Calculated properties

formula	symmetry	case	theory	remark	result
orthorhombic MgZnO2	Pmc21	Au_i, atomically ordered alloy	HSE06	a lower state may be missing; spin-orbit coupling matters here, and is left out; less sure for a partly filled d or f shell; a charge may not be stable; the host's gap may be too narrow; this method missed its lab check	(+/2+) CTL above the VBM 0.30 eV; (+/2+) CTL below the CBM 3.57 eV
cubic GaAl3P4	P-43m	Ba_Al, atomically ordered alloy	r2SCAN with HSE06 band edges + a polaron self-interaction correction	this method missed its lab check	(-/0) CTL above the VBM 1.18 eV; (-/0) CTL below the CBM 1.12 eV
rhombohedral LaAlO3	R-3c	Fe on Al's site, net spin 3 μB at charge +2 and 2 μB at charge +1	r2SCAN	the spin is unsure; this method missed its lab check	(+/2+) CTL above the VBM 0.71 eV; (+/2+) CTL below the CBM 3.68 eV
tetragonal GaAlSb2	P-4m2	Bi_Ga, atomically ordered alloy	DD-RSH-CAM	spin-orbit coupling matters here, and is left out; a charge may not be stable	(+/2+) CTL above the VBM 0.13 eV; (+/2+) CTL below the CBM 1.03 eV
HfO2	Pca21	interstitial O, net spin 1 μB at charge +1 and 0 μB at charge 0	HSE06	one charge is never the lowest (negative U)	(0/+) CTL above the VBM 0.79 eV; (0/+) CTL below the CBM 5.30 eV
monoclinic zirconium dioxide	-	C_i, spin state with total moment 1 μB for defect charge +3 and 0 μB for defect charge +2, metastable form of the defect at charge +2	DD-r2SCAN	one charge is never the lowest (negative U)	(2+/3+) CTL above the VBM 3.01 eV; (2+/3+) CTL below the CBM 3.00 eV
ferroelectric lithium niobate	R3c	Er_Li	HSE06	the host's gap is unsure; 4f levels left out	(+/2+) CTL above the VBM 4.50 eV; (+/2+) CTL below the CBM 0.63 eV
α-quartz silica	P3221	S_O–S_O complex, lowest-energy configuration for each charge state	DD-r2SCAN	not checked against measurements	(+/2+) CTL above the VBM 3.19 eV
Ti_Mo+V_Te defect complex in free-standing 2H-MoTe2 single layer	-	-	rev-vdW-DF2	such values missed their lab check	(-/0) CTL above the VBM 0.60 eV; (-/0) CTL below the CBM 0.50 eV
4H-silicon carbide	P63mc	substitutional S impurity at the C site neighboring a substitutional vanadium impurity at the Si site, lowest-energy configuration for each charge state	HSE06	not checked against measurements	(0/+) CTL above the VBM 2.84 eV; shift per unit pressure of the (+1/0) defect level measured from the valence band edge, ET − EV 8 meV/GPa; linear pressure coefficient of E_CBM − ε(+1/0) -6 meV/GPa
3C-gallium phosphide	-	Rh_Ga, lowest-energy configuration for each charge state	HSE06	the spin is unsure; not checked against measurements	(-/0) CTL above the VBM 0.92 eV; shift per unit pressure of the (0/-1) defect level measured from the valence band edge, ET − EV 24 meV/GPa; linear pressure coefficient of E_CBM − ε(0/-1) -44 meV/GPa
MgZn3Se4	P-43m	Rh on Mg's site, an ordered alloy	r2SCAN with HSE06 band edges	less sure for a partly filled d or f shell; a charge may not be stable; the host's gap may be too narrow	(+/2+) CTL above the VBM 0.28 eV; (+/2+) CTL below the CBM 2.36 eV
BN	F-43m	Mg on B's site, net spin 1 μB at charge 0 and 0 μB at charge -1	HISS	this method missed its lab check	(-/0) CTL above the VBM 0.84 eV; (-/0) CTL below the CBM 5.82 eV
orthorhombic YF3	Pnma	H on F's site, on the 8d site with 3 Y + 8 F neighbours at a mean 2.55 Å	DD-RSH-CAM	the host's gap may be too wide	(0/2+) CTL above the VBM 7.38 eV; (0/2+) CTL below the CBM 6.14 eV
wurtzite gallium nitride	P63mc	Be_Ga–F_N complex, μ_tot(q = 0) = 1 μB, μ_tot(q = -1) = 0 μB	r2SCAN	one charge is never the lowest (negative U); this method missed its lab check	(-/0) CTL above the VBM 2.12 eV; (-/0) CTL below the CBM 0.24 eV
rutile titanium dioxide	-	Co_Ti, μ_tot(q = -1) = 4 μB, μ_tot(q = -2) = 3 μB	HSE06	the spin is unsure; depends on the cell's size	(2-/-) CTL above the VBM 1.32 eV; (2-/-) CTL below the CBM 2.10 eV